formula; space group; case; functional; near-Fermi-level density of states (DOS, window half-width ≈ 0.2 eV) [states/eV per atom]
InPd2Sb; Pmma, No. 51; +2% biaxial strain in the (010) plane; DFT-PBEsol; 0.503